Au2 Ni1 Pd1 (space group P4/mmm, no. 123) / DFT (r2SCAN) / DOS at E_F with SOC 0.69 per eV per atom
Fe1 Ge4 Ni1 (space group I4/mcm, no. 140) / r²SCAN with spin–orbit coupling / MAE per unit volume 0.51 MJ/m³ / magnetocrystalline energy 0.27 meV per magnetic atom